Calculated properties

aqueous reaction in which water splits the Si-O bond of the Sn-silicate cluster Si(OH)$_{3}$-OSn(OH)$_{3}$, 3 further explicit waters, in pure water, associative path by PBE0-D3(BJ)/SMD//B3LYP-D4 (remark: this method missed its lab check; includes the metal's uptake of water; the metal may hold too few waters; forms with a further bridge, which can be much lower, were left out) => Gibbs energy of the first intermediate relative to the separated reactants (adduct, 25 °C) 32.1 kJ/mol, Gibbs energy of the second transition state relative to the separated reactants (H transfer, 25 °C) 25.4 kJ/mol, Gibbs energy of the second intermediate relative to the separated reactants (adduct, 25 °C) 13.3 kJ/mol, Gibbs energy of the third transition state relative to the separated reactants (Si-O breaks, 25 °C) 22.5 kJ/mol